[optB88-vdW] SrCaIn2Sn8 in C2/m (remark: doubtful: it includes the strain energy of another functional's geometry): energy of mixing from SrInSn4 and CaInSn4 in the Immm structure = 2.790 meV/atom